Simulation summary

Calculations on the reaction O-Si(SiCl3)Cl2* + H2 → O-SiH(SiCl3)Cl* + HCl (co-reactant's ligand exchange; following O-H* + Si2Cl6 → O-Si(SiCl3)Cl2* + HCl; the grafted Si is bonded to one O of the surface; SiCl3 = trichlorosilyl) on α-cristobalite SiO2(101) with 4.9 single silanols per nm² (1.63 nm² cell) with HSE06-D3(BJ)//r2SCAN+rVV10 with a CCSD(T) cluster correction (remark: r2SCAN+rVV10 missed its lab check on barriers) yield an activation barrier (from the adsorbed state) of 2.25 eV, a transition-state energy (relative to the separated reactants) of 2.16 eV, a reverse barrier (from the adsorbed products) of 1.47 eV and an overall barrier (largest rise from any state to a later one, desorption included) of 2.25 eV.